Calculated properties

## β-trigermanium tetranitride (space group P6<sub>3</sub>/m), nitrogen interstitial
HSE06 results
remark: further charges may be stable
charge-state transition level (3+/+) referenced to the VBM: 0.80 eV
charge-state transition level (3+/+) under the CBM: 2.90 eV
charge-state transition level (+/0) referenced to the VBM: 1.85 eV
charge-state transition level (+/0) under the CBM: 1.85 eV
charge-state transition level (0/-) referenced to the VBM: 2.18 eV
charge-state transition level (0/-) under the CBM: 1.52 eV

## bixbyite indium sesquioxide (space group Ia-3), fluorine-magnesium pair (F<sub>i</sub>–Mg<sub>In</sub>)
r²SCAN results
remark: Mg_In–F_i(0) can rearrange into a lower defect; Mg_In–F_i can rearrange into a lower defect
charge-state transition level (0/-) referenced to the VBM: 1.22 eV

## Cu2CdSiTeSe3 (space group Cm), N on Te's site
HSE06 results
charge-state transition level (0/-) referenced to the VBM: 0.06 eV
charge-state transition level (0/-) under the CBM: 1.32 eV

## Cu3In2GaSe6 (space group C2), Cu on In's site, site 2a at 0 0.5 0
HSE06 results
charge-state transition level (-/2-) referenced to the VBM: 0.63 eV
charge-state transition level (-/2-) under the CBM: 0.32 eV

## double perovskite Ba2ScTaO6 (space group Fm-3m), Ti on Ta's site
r2SCAN with HSE06 band edges results
charge-state transition level (0/-) referenced to the VBM: 0.77 eV
charge-state transition level (0/-) under the CBM: 3.89 eV
charge-state transition level (-/2-) referenced to the VBM: 4.55 eV
charge-state transition level (-/2-) under the CBM: 0.11 eV

## Mg<sub>3</sub>SeS<sub>2</sub> (space group Immm), chlorine on the sulfur site
r2SCAN with HSE06 band edges results
remark: further charges may be stable
charge-state transition level (+/0) referenced to the VBM: 3.20 eV
charge-state transition level (+/0) under the CBM: 0.02 eV

## Sr<sub>3</sub>GeO<sub>5</sub> (space group P4/ncc), arsenic on the germanium site
r2SCAN with HSE06 band edges results
charge-state transition level (+/-) referenced to the VBM: 3.16 eV
charge-state transition level (+/-) under the CBM: 1.47 eV

## Sr2Zn2O2SeS (space group P3m1), La on Sr's site, site 1a at 0 0 0
DD-RSH-CAM results
charge-state transition level (+/0) referenced to the VBM: 3.96 eV
charge-state transition level (+/0) under the CBM: 0.03 eV

## Suzuki-type Na<sub>6</sub>CdCl<sub>8</sub>, oxygen on the chlorine site, site multiplicity 24, Wyckoff letter e, coordinates 0.24 0 0
HSE06 results
charge-state transition level (2+/+) referenced to the VBM: 0.03 eV
charge-state transition level (2+/+) under the CBM: 5.57 eV
charge-state transition level (+/0) referenced to the VBM: 1.89 eV
charge-state transition level (+/0) under the CBM: 3.71 eV
charge-state transition level (0/-) referenced to the VBM: 2.71 eV
charge-state transition level (0/-) under the CBM: 2.88 eV

## ordered Hg<sub>0.5</sub>Cd<sub>0.5</sub>S (space group Pmn2<sub>1</sub>), sulfur-on-mercury antisite
DD-RSH-CAM results
remark: further charges may be stable
charge-state transition level (3+/2+) referenced to the VBM: 0.32 eV
charge-state transition level (3+/2+) under the CBM: 1.28 eV
charge-state transition level (2+/+) referenced to the VBM: 0.41 eV
charge-state transition level (2+/+) under the CBM: 1.19 eV
charge-state transition level (+/0) referenced to the VBM: 0.88 eV
charge-state transition level (+/0) under the CBM: 0.72 eV

## Ca<sub>5</sub>P<sub>8</sub> (space group C2/m), silicon on the phosphorus site, site multiplicity 4, Wyckoff letter i, coordinates 0.45, 0, 0.34
HSE06 results
remark: further charges may be stable
charge-state transition level (+/-) referenced to the VBM: 0.11 eV
charge-state transition level (+/-) under the CBM: 1.78 eV

## ordered Cd<sub>0.75</sub>Zn<sub>0.25</sub>Te (space group I-42m), lithium on the zinc site
DD-RSH-CAM results
remark: further charges may be stable
charge-state transition level (+/-) referenced to the VBM: 0.08 eV
charge-state transition level (+/-) under the CBM: 2.04 eV